{"compound": "Ti3Ru2Cu", "space_group": "P4/mmm", "method": "hybrid DFT (HSE06)", "N(E) within ~0.4 eV of EF [states/eV per atom]": 0.471}
{"compound": "CoAl5", "space_group": "P-3m1", "method": "rVV10", "N(E) within ~0.4 eV of EF [states/eV per atom]": 0.520, "spin polarization near EF [%]": -15.41, "highest spin moment of any atom [μB]": 0.631}
{"compound": "Nb2CoNi3", "space_group": "No. 194", "system": "Fe-on-Co substitution, substitution level 1/6", "method": "DFT-PBEsol", "N(E) within ~0.4 eV of EF [states/eV per atom]": 1.382, "spin polarization near EF [%]": -0.42, "highest spin moment of any atom [μB]": 1.694}
{"compound": "PtNi2Cu5", "space_group": "No. 55", "system": "Ag-on-Pt substitution, substitution level 1/4", "method": "DFT-PBEsol", "N(E) within ~0.4 eV of EF [states/eV per atom]": 0.812}
{"compound": "ZrZnInAl", "space_group": "No. 47", "system": "Co-on-Zn substitution, substitution level 1/8", "method": "DFT (LDA)", "N(E) within ~0.4 eV of EF [states/eV per atom]": 0.364, "spin polarization near EF [%]": -13.00, "net spin magnetization integrated over the cell [μB]": 0.993, "highest spin moment of any atom [μB]": 0.949}
{"compound": "Ag3In", "space_group": "No. 12", "method": "HISS", "N(E) within ~0.4 eV of EF [states/eV per atom]": 0.257}
{"compound": "PtAg3", "space_group": "No. 221", "system": "Au-on-Pt substitution, substitution level 1/8", "method": "DFT-PBEsol", "N(E) within ~0.4 eV of EF [states/eV per atom]": 0.304}
{"compound": "Sc5Te3", "space_group": "P63/mcm", "system": "Mo substituting for Sc (5-fold site), 1 in 20", "method": "DFT (LDA)", "N(E) within ~0.4 eV of EF [states/eV per atom]": 0.908}
{"compound": "Zr2Nb2CN", "space_group": "No. 99", "system": "Hf-on-Zr substitution (next to 1 N), 25% Hf-doped", "method": "DFT (r2SCAN)", "N(E) within ~0.4 eV of EF [states/eV per atom]": 0.606}
{"compound": "Rb2NbBr2I4", "space_group": "No. 12", "system": "Te-on-I substitution (3-fold site), substitution level 1/16", "method": "hybrid DFT (HSE06)", "N(E) within ~0.4 eV of EF [states/eV per atom]": 0.270}
{"compound": "Ni3Cu3Sn2", "space_group": "No. 47", "method": "SOGGA", "N(E) within ~0.4 eV of EF [states/eV per atom]": 0.523}
{"compound": "L12 MnPt3", "space_group": "No. 221", "system": "Nb-on-Pt substitution, substitution level 1/24", "method": "DFT-PBEsol", "N(E) within ~0.4 eV of EF [states/eV per atom]": 0.750, "spin polarization near EF [%]": 28.88, "highest spin moment of any atom [μB]": 3.773}
{"compound": "SrZn2Al6", "space_group": "No. 123", "method": "DFT (r2SCAN)", "N(E) within ~0.4 eV of EF [states/eV per atom]": 0.383}
{"compound": "Pt4CuSe8", "space_group": "No. 166", "system": "P-on-Se substitution (3-fold site), substitution level 1/16", "method": "hybrid DFT (HSE06)", "N(E) within ~0.4 eV of EF [states/eV per atom]": 0.161}
{"compound": "BaRu2O6", "space_group": "No. 162", "system": "Cl-on-O substitution, 5.56% Cl-doped", "method": "DFT-PBEsol", "remark": "doubtful: the average over energy may be far from the value at the Fermi level itself, and can even change the other way", "N(E) within ~0.4 eV of EF [states/eV per atom]": 0.587}
{"compound": "Ba2CuH6", "space_group": "No. 139", "method": "hybrid DFT (HSE06)", "N(E) within ~0.4 eV of EF [states/eV per atom]": 0.091}